formula	system	theory	result
gaseous NbH(NMe2)4	-	PBE0-D3(BJ)	Nb-H bond distance, center to ligand 1.747 angstrom; Nb-N bond distance, center to ligand 1.996 angstrom; IAO charge on the central Nb 1.33 e; q(Nb) of the central atom from Bader analysis 2.38 e
the gas-phase ligand exchange NbF5 + SiH2Cl2 → NbHF4 + SiHCl2F	-	ωB97X-D3(BJ)	length of the newly formed Nb–H bond in the first product 1.73 angstrom; BO_Mayer(Nb–H) of the new bond in product 1 0.96; Hirshfeld charge q(Nb) in the first product 1.05 e; d(Si–F) of the new bond in the second product 1.59 angstrom; MBO(Si–F) for the new bond in the second product 1.15; Hirshfeld atomic charge of Si in the second reaction product 0.43 e
gas-phase ligand exchange Nb((CH3)3CN)(N(CH3)2)3 + AlH3 → NbH((CH3)3CN)(N(CH3)2)2 + AlH2(N(CH3)2)	-	ωB97X-D3(BJ)	length of the newly formed Nb–H bond in the first product 1.81 angstrom; BO_Mayer(Nb–H) of the new bond in product 1 0.94; Hirshfeld charge q(Nb) in the first product 0.69 e; d(Al–N) of the new bond in the second product 1.77 angstrom; MBO(Al–N) for the new bond in the second product 1.20; Hirshfeld atomic charge of Al in the second reaction product 0.49 e
exchange reaction NbCl5(g) + SiH2Cl2(g) → NbHCl4(g) + SiHCl3(g)	-	ωB97X-D3(BJ)	length of the newly formed Nb–H bond in the first product 1.70 angstrom; BO_Mayer(Nb–H) of the new bond in product 1 0.95; Hirshfeld charge q(Nb) in the first product 0.70 e; d(Si–Cl) of the new bond in the second product 2.03 angstrom; MBO(Si–Cl) for the new bond in the second product 1.22; Hirshfeld atomic charge of Si in the second reaction product 0.35 e
exchange reaction Nb(CH3O)5(g) + Si2H6(g) → NbH(CH3O)4(g) + CH3OSiH2SiH3(g)	-	ωB97X-D3(BJ)	length of the newly formed Nb–H bond in the first product 1.77 angstrom; BO_Mayer(Nb–H) of the new bond in product 1 0.95; Hirshfeld charge q(Nb) in the first product 0.90 e; d(Si–O) of the new bond in the second product 1.65 angstrom; MBO(Si–O) for the new bond in the second product 1.14; q(Si) (Hirshfeld, reaction site, second product) 0.29 e
gaseous NbHF4	-	PBE0-D3(BJ)	Nb-H bond distance, center to ligand 1.730 angstrom; shortest Nb-F distance, centre to ligand 1.833 angstrom; longest Nb–F distance from central atom to ligand 1.858 angstrom; IAO charge on the central Nb 1.94 e; q(Nb) of the central atom from Bader analysis 2.86 e
gaseous NbH	name: niobium monohydride	ωB97X-D3(BJ)	Nb–H separation 1.781 angstrom